Al2Fr3H9 (#194) was studied in r²SCAN shifted to the HSE06 gap, where its refractive index at long wavelengths equals 1.76, its electronic permittivity equals 3.09, its refractive index at 589 nm equals 1.80, its birefringence at long wavelengths equals 0.027, its birefringence at 589 nm equals 0.030 and its Abbe number equals 29.
Within r²SCAN+U shifted to the HSE06 gap, MgV3O13P3 (#4) is found to have a refractive index at long wavelengths of 1.80, an electronic permittivity of 3.23, a refractive index at 589 nm of 1.90, a birefringence at long wavelengths of 0.091, a birefringence at 589 nm of 0.190 and an onset of direct absorption at 1 per μm of 2.34 eV.
Zr2Pd2GaSb (I-42d) was studied in r²SCAN shifted to the HSE06 gap, where its refractive index at long wavelengths equals 4.32, its electronic permittivity equals 18.7, its refractive index at 589 nm equals 5.01, its birefringence at long wavelengths equals 0.010, its birefringence at 589 nm equals 0.488 and its onset of direct absorption at 1 per μm equals 0.98 eV.
C6H12O (Pc) was studied in r²SCAN+rVV10 shifted to the HSE06 gap, where its refractive index at long wavelengths equals 1.58, its electronic permittivity equals 2.50, its refractive index at 589 nm equals 1.59, its birefringence at long wavelengths equals 0.019, its birefringence at 589 nm equals 0.020 and its Abbe number equals 73.
CuInZrSe3 (P21/m) was studied in r²SCAN shifted to the HSE06 gap, where its refractive index at long wavelengths equals 3.24, its electronic permittivity equals 10.5, its refractive index at 589 nm equals 3.86, its birefringence at long wavelengths equals 0.168, its birefringence at 589 nm equals 0.492 and its onset of direct absorption at 1 per μm equals 1.24 eV.
Within r²SCAN shifted to the HSE06 gap, Rb3B12H12At (#166) is found to have a refractive index at long wavelengths of 1.79, an electronic permittivity of 3.19, a refractive index at 589 nm of 1.82, a birefringence at long wavelengths of 0.009, a birefringence at 589 nm of 0.011 and a Abbe number of 35.
Within r²SCAN shifted to the HSE06 gap, CsTl3Se2O6 (#147) is found to have a refractive index at long wavelengths of 2.00, an electronic permittivity of 4.00, a refractive index at 589 nm of 2.07, a birefringence at long wavelengths of 0.069, a birefringence at 589 nm of 0.064 and a Abbe number of 20.
C8H18N4O3 (#15) was studied in r²SCAN+rVV10 shifted to the HSE06 gap, where its refractive index at long wavelengths equals 1.63, its electronic permittivity equals 2.65, its refractive index at 589 nm equals 1.64, its birefringence at long wavelengths equals 0.026, its birefringence at 589 nm equals 0.026 and its Abbe number equals 67.
ZrSe2S (#11) was studied in r²SCAN+rVV10 shifted to the HSE06 gap, where its refractive index at long wavelengths equals 2.95, its electronic permittivity equals 8.69, its refractive index at 589 nm equals 3.36, its birefringence at long wavelengths equals 0.394, its birefringence at 589 nm equals 0.630 and its onset of direct absorption at 1 per μm equals 1.77 eV.
Within r²SCAN+rVV10 shifted to the HSE06 gap, HfFr4S4 (#121) is found to have a refractive index at long wavelengths of 1.97, an electronic permittivity of 3.86, a refractive index at 589 nm of 2.04, a birefringence at long wavelengths of 0.009, a birefringence at 589 nm of 0.010 and a Abbe number of 18.
tristrontium silicate (#130) was studied in r²SCAN shifted to the HSE06 gap, where its refractive index at long wavelengths equals 1.76, its electronic permittivity equals 3.10, its refractive index at 589 nm equals 1.78, its birefringence at long wavelengths equals 0.005, its birefringence at 589 nm equals 0.005 and its Abbe number equals 54. In the lab, it shows a refractive index of 1.785 (at 589 nm, least principal value).
SrSnSiS4 (P21/m) was studied in r²SCAN shifted to the HSE06 gap, where its refractive index at long wavelengths equals 2.46, its electronic permittivity equals 6.04, its refractive index at 589 nm equals 2.62, its birefringence at long wavelengths equals 0.099, its birefringence at 589 nm equals 0.120 and its Abbe number equals 12.
Within r²SCAN shifted to the HSE06 gap, orthorhombic iron ditelluride is found to have a refractive index at long wavelengths of 4.11, an electronic permittivity of 16.9, a refractive index at 589 nm of 5.07, a birefringence at long wavelengths of 0.528, a birefringence at 589 nm of 0.674 and an onset of direct absorption at 1 per μm of 1.74 eV.
FrYS2 (R-3m) was studied in r²SCAN+rVV10 shifted to the HSE06 gap, where its refractive index at long wavelengths equals 2.20, its electronic permittivity equals 4.84, its refractive index at 589 nm equals 2.30, its birefringence at long wavelengths equals 0.036, its birefringence at 589 nm equals 0.040 and its Abbe number equals 15.
Within r²SCAN shifted to the HSE06 gap+SOC, BeHg3Te4 (#215) is found to have a refractive index at long wavelengths of 3.29, an electronic permittivity of 10.8, a refractive index at 589 nm of 4.04, an onset of direct absorption at 1 per μm of 0.76 eV, a calculated onset above band gap of 0.08 eV and an onset of direct absorption at 10 per μm of 1.93 eV.
RhCeSb (#216) was studied in r²SCAN shifted to the HSE06 gap, where its refractive index at long wavelengths equals 4.80, its electronic permittivity equals 23.1, its refractive index at 589 nm equals 2.37, its onset of direct absorption at 1 per μm equals 0.96 eV, its calculated onset above band gap equals 0.08 eV and its onset of direct absorption at 10 per μm equals 1.05 eV.
C14H14Zr (Cc) was studied in r²SCAN+rVV10 shifted to the HSE06 gap, where its refractive index at long wavelengths equals 1.89, its electronic permittivity equals 3.58, its refractive index at 589 nm equals 1.95, its birefringence at long wavelengths equals 0.101, its birefringence at 589 nm equals 0.114 and its Abbe number equals 24.
spinel cobalt(II,III) oxide was studied in r²SCAN+U shifted to the HSE06 gap, where its refractive index at long wavelengths equals 2.41, its electronic permittivity equals 5.79, its refractive index at 589 nm equals 2.55, its Abbe number equals 12, its onset of direct absorption at 1 per μm equals 3.47 eV and its calculated onset above band gap equals 0.07 eV.
Ac2ErTbO6 (#14) was studied in r²SCAN shifted to the HSE06 gap, where its refractive index at long wavelengths equals 1.99, its electronic permittivity equals 3.96, its refractive index at 589 nm equals 2.02, its birefringence at long wavelengths equals 0.032, its birefringence at 589 nm equals 0.034 and its Abbe number equals 43.
Within r²SCAN+rVV10 shifted to the HSE06 gap, Ag2BaGeSe2S2 (#5) is found to have a refractive index at long wavelengths of 2.54, an electronic permittivity of 6.44, a refractive index at 589 nm of 2.74, a birefringence at long wavelengths of 0.163, a birefringence at 589 nm of 0.221 and an onset of direct absorption at 1 per μm of 2.59 eV.
K3PoF (#221) was studied in r²SCAN+rVV10 shifted to the HSE06 gap, where its refractive index at long wavelengths equals 1.99, its electronic permittivity equals 3.96, its refractive index at 589 nm equals 2.13, its onset of direct absorption at 1 per μm equals 2.76 eV, its calculated onset above band gap equals 0.02 eV and its onset of direct absorption at 10 per μm equals 3.51 eV.
LiCm(CO3)2 (#15) was studied in r²SCAN shifted to the HSE06 gap, where its refractive index at long wavelengths equals 1.73, its electronic permittivity equals 2.99, its refractive index at 589 nm equals 1.74, its birefringence at long wavelengths equals 0.143, its birefringence at 589 nm equals 0.148 and its Abbe number equals 66.
lithium niobate (#62) was studied in r²SCAN shifted to the HSE06 gap, where its refractive index at long wavelengths equals 2.29, its electronic permittivity equals 5.24, its refractive index at 589 nm equals 2.39, its birefringence at long wavelengths equals 0.043, its birefringence at 589 nm equals 0.054 and its Abbe number equals 17. Experimentally, LiNbO3 (R3c) has a refractive index of 2.2 (at 1550 nm), an electronic permittivity of 4.5 (single crystal, at 1060 nm, square of refractive index at 1.06 um) and a size of the birefringence of 0.09 (single crystal, at 589 nm).
AuYSe2 (#7) was studied in r²SCAN shifted to the HSE06 gap, where its refractive index at long wavelengths equals 3.46, its electronic permittivity equals 12.0, its refractive index at 589 nm equals 4.25, its birefringence at long wavelengths equals 0.800, its birefringence at 589 nm equals 1.105 and its onset of direct absorption at 1 per μm equals 1.61 eV.
Within r²SCAN shifted to the HSE06 gap, Al3EuLaO7 (#4) is found to have a refractive index at long wavelengths of 1.78, an electronic permittivity of 3.16, a refractive index at 589 nm of 1.85, a birefringence at long wavelengths of 0.034, a birefringence at 589 nm of 0.062 and an onset of direct absorption at 1 per μm of 2.78 eV.
Within r²SCAN+rVV10 shifted to the HSE06 gap, K2Pt(OH)6 (P-3) is found to have a refractive index at long wavelengths of 1.74, an electronic permittivity of 3.01, a refractive index at 589 nm of 1.76, a birefringence at long wavelengths of 0.046, a birefringence at 589 nm of 0.050 and a Abbe number of 38.
Within r²SCAN+U shifted to the HSE06 gap, TiLaSiO5 (#15) is found to have a refractive index at long wavelengths of 1.92, an electronic permittivity of 3.69, a refractive index at 589 nm of 1.96, a birefringence at long wavelengths of 0.076, a birefringence at 589 nm of 0.078 and a Abbe number of 34.
Within r²SCAN+U shifted to the HSE06 gap, CaV4O4(PO4)4 (P-1) is found to have a refractive index at long wavelengths of 2.14, an electronic permittivity of 4.59, a refractive index at 589 nm of 2.29, a birefringence at long wavelengths of 0.271, a birefringence at 589 nm of 0.321 and an onset of direct absorption at 1 per μm of 2.54 eV.
Within r²SCAN shifted to the HSE06 gap, LaNaTe2O8 (#82) is found to have a refractive index at long wavelengths of 1.88, an electronic permittivity of 3.53, a refractive index at 589 nm of 1.92, a birefringence at long wavelengths of 0.029, a birefringence at 589 nm of 0.029 and a Abbe number of 32.
Within r²SCAN shifted to the HSE06 gap, LiSrLaTeO6 (F-43m) is found to have a refractive index at long wavelengths of 1.93, an electronic permittivity of 3.72, a refractive index at 589 nm of 1.96, a Abbe number of 47, an onset of direct absorption at 1 per μm of 5.71 eV and a calculated onset above band gap of 0.18 eV.
Within r²SCAN+U shifted to the HSE06 gap, monoclinic Mo5UO16 is found to have a refractive index at long wavelengths of 2.46, an electronic permittivity of 6.06, a refractive index at 589 nm of 2.79, a birefringence at long wavelengths of 0.216, a birefringence at 589 nm of 0.586 and an onset of direct absorption at 1 per μm of 1.81 eV.
C15H16Cl2N2Pd (#2) was studied in r²SCAN+rVV10 shifted to the HSE06 gap, where its refractive index at long wavelengths equals 1.92, its electronic permittivity equals 3.68, its refractive index at 589 nm equals 2.04, its birefringence at long wavelengths equals 0.419, its birefringence at 589 nm equals 0.530 and its Abbe number equals 7.0.